{"formula": "Ni₂P₂As₃F₃", "sg": "Cm, no. 8", "case": "two-dimensional (2D) nanosheet, 1 layer", "xc": "rev-vdW-DF2", "average distance from each atom to its closest neighbor [Å]": 1.993, "distance between the outermost atomic planes [Å]": 3.741, "length of lattice vector a [Å]": 6.214, "unit-cell parameter b [Å]": 9.591}
{"formula": "Al₃GaN₄", "sg": "P3m1, no. 156", "case": "under +3% of biaxial strain in the (0001) plane", "xc": "DFT-PBEsol", "length of lattice vector a [Å]": 3.224, "unit-cell edge length c [Å]": 9.904}
{"formula": "fluorite-type Ga₂Pt", "sg": "Fm3̄m, no. 225", "case": "neutral vacant Ga site (Va_Ga), 24-atom cell", "xc": "revPBE", "remark": "doubtful", "mean density of states in a window of roughly ±0.4 eV centred on EF [states/eV per atom]": 0.367}
{"formula": "(112̄0)-oriented RuMo surface", "sg": "P6̄m2, no. 187", "case": "6.9 Å film", "xc": "DFT-PBEsol", "average distance from each atom to its closest neighbor [Å]": 2.580, "film thickness (nucleus to nucleus) [Å]": 5.279, "smallest interatomic separation [Å]": 2.552}
{"formula": "In₂TeSe", "sg": "Pmn2₁, no. 31", "xc": "PBEsol+D3(BJ)", "hole effective mass (harmonic mean over directions) [m_e]": 0.525}
{"formula": "Pd₃Ti₂", "sg": "Cmcm, no. 63", "xc": "DFT-r2SCAN", "remark": "doubtful: it includes the strain energy of another functional's geometry", "formation enthalpy [eV/atom]": -0.62}
{"formula": "MoVB₄", "sg": "Pmmm, no. 47", "case": "substitutional Nb on the vanadium site (Nb_V), 1 in 4", "xc": "DFT-PBEsol", "mean density of states in a window of roughly ±0.4 eV centred on EF [states/eV per atom]": 0.446}
{"formula": "(101̄0)-oriented Zr₂HfN₃ surface", "sg": "P3̄m1, no. 164", "case": "5.5 Å film", "xc": "DFT-PBEsol", "E_surf [J/m2]": 2.87}
{"formula": "(001)-oriented ZrSi₂ surface", "sg": "Fddd, no. 70", "case": "6.7 Å film", "xc": "DFT-PBEsol", "calculated bandgap [eV]": 0.00, "expt.": "bulk ZrSi2 (phase not stated): band gap 0 eV (metallic, no gap)"}
{"formula": "GaAlSb2", "sg": "Pmc21", "case": "(010) surface, 15.2 Å film", "xc": "DFT-PBE", "electron affinity [eV]": 4.00}
{"formula": "t-SnBaF₄", "case": "neutral vacant Sn site (Va_Sn), 24-atom cell, from the pure elements", "xc": "r2SCAN+D3(BJ)", "ΔEf [eV]": 2.19}
{"formula": "In6P5As", "sg": "C222", "xc": "GFN1-xTB (tight binding)", "bulk modulus B [GPa]": 65}
{"formula": "(0001)-oriented 4H-Ag surface", "sg": "P6₃/mmc, no. 194", "case": "7.3 Å film", "xc": "DFT-r2SCAN", "electron work function [eV]": 4.44, "expt.": "Ag (Fm-3m): work function 4.64 eV"}
{"formula": "WMoGe2Si2", "sg": "Cmmm", "case": "(010) surface, 8.1 Å film", "xc": "DFT-PBE", "mean density of states in a window of roughly ±0.2 eV centred on EF [states/eV per atom]": 0.446}
{"formula": "(110)-oriented zinc-blende SiGe surface", "case": "7.9 Å film, hydrogen-capped", "xc": "PBE+D2", "remark": "doubtful: it includes the strain energy of another functional's geometry", "E_surf with the bulk solid and H₂ molecules as reference states [J/m2]": 0.399}
{"formula": "MnP-type PdSi", "sg": "Pnma", "case": "neutral Pd vacancy, 32-atom cell", "xc": "DFT-PBE", "mean radial shift ⟨Δr⟩ of the defect's first neighbours (negative if inward) [Å]": -0.090, "largest displacement magnitude among host-lattice atoms [Å]": 0.197}
{"formula": "Sn₂CoMn", "sg": "Fm3̄m, no. 225", "xc": "DFT-PBEsol", "remark": "not the ground state", "length of lattice vector a [Å]": 6.310, "calculated density [g cm⁻³]": 9.288, "average distance from each atom to its closest neighbor [Å]": 2.732, "smallest interatomic separation [Å]": 2.732}
{"formula": "AlGa₂N₂P", "sg": "I4̄m2, no. 119", "xc": "PBEsol+D3(BJ)", "remark": "doubtful: the gap is so narrow that the bands may be crossed or inverted", "calculated bandgap [eV]": 0.02}
{"formula": "CdZn", "sg": "P-6m2", "case": "(11-20) surface, 7.3 Å film", "xc": "PET-OMat-S (machine-learned potential)", "E_surf [J/m2]": 0.47}
{"formula": "GaAlAsSb", "sg": "Pm", "case": "neutral Al vacancy (site 2 of 4), 32-atom cell, from the pure elements", "xc": "DFT-PBEsol", "ΔEf [eV]": 1.95}
{"formula": "(112̄0)-oriented Ga₂NAs surface", "sg": "R3m, no. 160", "case": "7.2 Å film", "xc": "DFT-PBEsol", "electron affinity [eV]": 3.95}
{"formula": "Mn₃SeTe₂", "sg": "P3̄m1, no. 164", "case": "neutral antisite Mn on the Te sublattice (Mn_Te), 24-atom cell", "xc": "DFT-PBEsol", "remark": "doubtful", "mean radial shift ⟨Δr⟩ of the defect's first neighbours (negative if inward) [Å]": -0.404, "largest displacement magnitude among host-lattice atoms [Å]": 0.663}
{"formula": "Re3Co", "case": "(10-10) film, about 9 Å thick", "xc": "DFT (LDA)", "mean density of states in a window of roughly ±0.2 eV centred on EF [states/eV per atom]": 0.893}
{"formula": "Ni₆PGa₂", "sg": "P6̄2m, no. 189", "xc": "DFT-PBE", "mean density of states in a window of roughly ±0.4 eV centred on EF [states/eV per atom]": 0.485}